DFT results

HSE06 ΔSCF on r²SCAN geometries run on monoclinic InGaZnO4 (P2/m), P(O), Ga and Zn ordered in rows, charge -1, on the O site with 1 Zn at 1.98 Å and 3 In at 2.15 to 2.17 Å, atom: O with 2 Ga at 1.95 Å and 2 Zn at 2.00 to 2.07 Å, 4.2 Å from the defect (remark: such values missed their lab check) finished: oxygen 1s core-electron binding energy minus its value at the same site in the defect-free lattice = -0.06 eV, O 1s core-level binding energy shift relative to the average over O sites in the perfect crystal = 0.21 eV
HSE06 ΔSCF run on SiO2 on Si(001) (model 3), O atom (bonded to 2 Si at 1.61 to 1.64 Å with an angle of 166°; 1.6 Å from the defect's centre; 0.3 Å into the amorphous SiO2 from the interface) at a Si dangling bond (backed by two Si and one O) (charge 0; spin moment 1 μB; 0.8 Å into the Si from the interface) in a stack (remark: atoms' shifts narrowly missed their lab check; one small model of the interface; the mean of any spin-split line) finished: O 1s BE shift (reference: mean peak position inside the amorphous SiO2, defect absent) = -1.04 eV
HSE06 ΔSCF on r²SCAN geometries run on β-Ga2O3 (C2/m), O(i), charge 0, on the O site with 3 Ga at 1.84 to 1.94 Å, atom: O with 1 O at 1.45 Å and 2 Ga at 1.86 to 1.92 Å, bonded to the defect's own O (remark: such values missed their lab check) finished: oxygen 1s core-electron binding energy minus its value at the same site in the defect-free lattice = 1.96 eV, O 1s core-level binding energy shift relative to the average over O sites in the perfect crystal = 1.73 eV
r²SCAN ΔSCF run on wurtzite ZnO (P63mc), S on O's site next to interstitial H, charge +1, atom: O with 1 H at 0.98 Å and 3 Zn at 2.03 to 2.07 Å, 1.0 Å from the defect (remark: such values missed their lab check) finished: binding-energy shift of the O 1s photoemission peak from its position in the defect-free material = 2.10 eV, O 1s initial-state CLS vs. defect-free bulk = 1.52 eV, ΔEB(O 1s) due to final-state effects (vs. the pristine host) = 0.58 eV
r²SCAN ΔSCF run on a-InGaZnO (In:Ga:Zn = 1:3:6), hydroxyl's O at interstitial H (charge +1) (remark: a learned potential made the glass; without the cell's charged background, about 0.2 eV higher per unit of positive charge; some sites aren't minima in HSE06; some sites include a lasting rearrangement of the glass) finished: avg. ΔBE(O 1s) (15 sites, vs. mean O BE of the defect-free film) = 1.35 eV, O 1s BE shift vs. the defect-free film's O mean (lowest of 15 sites) = 0.47 eV, maximum ΔEB(O 1s) over 15 sites, referenced to the mean for O in the defect-free film = 2.03 eV, mean core-level binding-energy shift ΔEB of O 1s (3 sites bonded to 1 Ga and 1 Zn, zero at the O average of the defect-free film) = 1.62 eV, mean core-level binding-energy shift ΔEB of O 1s (3 sites bonded to 1 In and 2 Zn, zero at the O average of the defect-free film) = 1.01 eV, mean shift in O 1s core-electron binding energy (ΔCEBE) across the 3 sites whose first coordination shell is 3 Zn, measured from the O average in the defect-free film = 1.51 eV
r²SCAN ΔSCF on HSE06 geometries run on amorphous HfO2 film on amorphous SiO2, O atom (bonded to 1 Si at 1.63 Å and 2 Hf at 2.13 to 2.20 Å; 4.6 Å from the defect's centre; 1.0 Å into the amorphous HfO2 from the interface) at an O vacancy (charge -1; spin moment 1 μB; 3.1 Å into the amorphous SiO2 from the interface) in a stack (remark: atoms' shifts narrowly missed their lab check; one small model of the interface; the mean of any spin-split line) finished: O 1s CLS vs. the same atom with the defect absent = -0.33 eV
r²SCAN ΔSCF run on amorphous In-Ga oxide (In:Ga = 1:5), O atom (of a hydroxyl; neighbours Ga at 1.94 Å (which has 5 O), In at 2.18 Å (5 O); H at 0.965 Å; 0.96 Å from the defect) at interstitial H (charge -1; as a hydroxyl; nearest metals Ga at 2.4 Å, Ga at 2.7 Å, In at 2.7 Å, Ga at 2.9 Å and Ga at 3.6 Å) (remark: a learned potential made the glass; metals trap two of the electrons, and in HSE06 such forms are almost never as stable as charge +1; includes a lasting rearrangement of the glass; without the cell's charged background, about 0.2 eV higher per unit of positive charge) finished: core-electron binding energy shift ΔCEBE of O 1s from the O mean in the defect-free film = 0.80 eV
HSE06 ΔSCF run on HfO2/SiO2 bilayer on (110) silicon, O atom (bonded to 2 Si at 1.64 to 1.67 Å and 1 Hf at 2.21 Å; 0.5 Å into the amorphous SiO2 from the SiO2/HfO2 interface nearest the channel's upper face) in a stack (remark: atoms' shifts narrowly missed their lab check; one small model of the interface) finished: ΔBE(O 1s) vs. the interior mean of the a-SiO2 on the channel's top surface = 0.81 eV